Calculated properties

formula	symmetry	method	shear modulus G [GPa]	Young's modulus (Y) [GPa]
MgSn3	Pm-3m, no. 221	PBE	10	28
PbICl	P4/nmm	r²SCAN+rVV10	10	26